tetragonal BaIrNiSi2(100) (No. 119), 4.0 Å film by r²SCAN (remark: doubtful) -> DOS within ~0.2 eV of E_F 0.577 states/eV per atom